Computed values

Within ωB97X-D3(BJ), gaseous IrMe2 (name: dimethyliridium) is found to have a zero point energy (ZPE) of 1.934 eV.
Within ωB97X-D3(BJ), gaseous LuOF⁻ (doublet, anion of: fluorooxolutetium) is found to have a zero point energy (ZPE) of 0.087 eV.
Within ωB97X-D3(BJ), gaseous ZnMe(CF3)⁺ (doublet, cation of: methyl(trifluoromethyl)zinc) is found to have a zero point energy (ZPE) of 1.332 eV.
Within ωB97X-D3(BJ), gaseous TaH4⁺ (singlet, cation of: tantalum tetrahydride) is found to have a zero point energy (ZPE) of 0.722 eV, a lowest normal-mode frequency (harmonic) of 626 cm⁻¹ and a harmonic wavenumber of the highest-frequency mode of 2063 cm⁻¹.